## alpha-cristobalite SiO₂ (101) surface carrying 4.9 × 10¹⁴ single silanols/cm², band of the O-H stretch of OH bonded to Y (one mode per cell) at the reacting site before the step Y-O-H* + HfCl4 → Y-O-HfCl3* + HCl (earlier: YCp3 binds at O-H and loses Cp as CpH, then H2O replaces the grafted group's Cp with OH, releasing CpH (twice)), cell area 1.6 nm²
DFT (PBEsol) results
remark: such values missed their lab check in r2SCAN+rVV10; one OH had gained or lost an atom beforehand, which the equation doesn't show
harmonic normal-mode frequency: 3822 cm-1